Simulation summary

Crystal & Symmetry & System & Method & Result \\
\hline
monoclinic hafnia & P2_1/c & Nb–S defect pair (Nb_Hf–S_O), charge -1, spin 1, on the O site with 3 Hf at a mean 2.08 Å, about C1 symmetry, nucleus: O with 3 Hf at 2.12 to 2.23 Å and 1 Nb at 2.17 Å, 2.17 Å from the atom with the most spin & PBEsol on HSE06 geometries & ¹⁷O isotropic hyperfine coupling constant 0.34 MHz; uniaxial hyperfine constant b of the oxygen-17 nucleus (A∥ = a + 2b) -2.47 MHz; Voronoi spin population of the atom 0.075 electrons \\
corundum (aluminum oxide) & - & C–Zn defect pair (C_Al–Zn_Al), charge +1, spin 1/2, about C1 symmetry, nucleus: O with 4 Al at 1.84 to 1.98 Å, 2.63 Å from the atom with the most spin & DD-PBE0 on HSE06 geometries & ¹⁷O isotropic hyperfine coupling constant -2.53 MHz; uniaxial hyperfine constant b of the oxygen-17 nucleus (A∥ = a + 2b) -3.67 MHz; ¹⁷O quadrupole coupling constant 2.27 MHz; Voronoi spin population of the atom 0.017 electrons \\